First-principles data

1. tetragonal indium aluminum gallium nitride (In10AlGaN12) (I-42m): PET-OMat-S (machine-learned potential) bulk modulus B0 127 GPa
2. ScGe2SbTe5 (P3m1): LDA bulk modulus B0 48 GPa
3. monoclinic ordered HfTa0.25Nb0.75Re (P2/m): SevenNet-0 (machine-learned potential) bulk modulus B0 192 GPa
4. cubic chromium rhenium oxide (CrReO4) (P-43m): PET-OMat-S (machine-learned potential) bulk modulus B0 30 GPa
5. monoclinic hafnium platinum sulfide (HfPtS4) (C2/m): PBE+D3(BJ) bulk modulus B0 38 GPa
6. hexagonal Hf6In5 intermetallic (P63/mmc): SevenNet-0 (machine-learned potential) bulk modulus B0 96 GPa
7. rhombohedral ordered Na0.5Li0.5Ta0.5Nb0.5O3 (R3): MACE-MPA-0 (machine-learned potential) bulk modulus B0 98 GPa
8. YMn6SnSi3Ge2 (P-6m2): MACE-MPA-0 (machine-learned potential) bulk modulus B0 115 GPa
9. rhombohedral ordered Al0.75In0.25As0.25Sb0.75 (R3m): PBEsol bulk modulus B0 54 GPa
10. rhombohedral Sr2F3Cl (R3m): PET-MAD-S 1.6 (machine-learned potential) bulk modulus B0 46 GPa
11. hexagonal ordered Ge1.5Sn1.5N4 (P-6): PBEsol bulk modulus B0 99 GPa
12. AlGa3Sb4 (P-43m): PET-OMat-S (machine-learned potential) bulk modulus B0 47 GPa